Simulation summary

## Mg3S4Se2Zn3 [#99]
PET-OMat-S (machine-learned potential) results
ΔE_f: -0.88 eV/atom

## AgPt [#70]
HISS results
electronic DOS in a window of about ±0.4 eV centered on the Fermi energy: 0.451 states/eV per atom

## CaYNi2 [P4/mmm]
r2SCAN results
crystal density: 5.227 g/cm3
mean nearest-neighbour distance: 2.884 Å
cell parameter a: 3.399 Å
length of lattice vector c: 6.774 Å
mean distance between the nickel site and the 14 closest atoms: 3.138 Å

## Ga2AlBP4 [Amm2], -1.5% uniaxial strain along [010]
r2SCAN results
wavenumber of the lowest-lying optical phonon at the Brillouin zone centre (negative if imaginary): 88.23 cm⁻¹